Computed values

r2SCAN predicts that Co6NbAl [P4/mmm] has an electronic DOS in a window of about ±0.4 eV centered on the Fermi energy of 0.838 states/eV per atom, a spin polarisation near the Fermi level of -74.36 % and a maximum spin magnetic moment on a single atom of 1.579 μB.
PBEsol predicts that RuCoPdNiSi8 [Cm] (remark: doubtful: the cell and its end members may not have kept one structure) has a mixing energy relative to RuCo2NiSi8 and RuPd2NiSi8 in the Cm structure of 3.690 meV atom⁻¹.